First-principles data

1. O<sub>4</sub>SiTi [Cmmm], (100) slab, 12.6 Å thick layer: hybrid DFT (HSE06) ionization energy 8.71 eV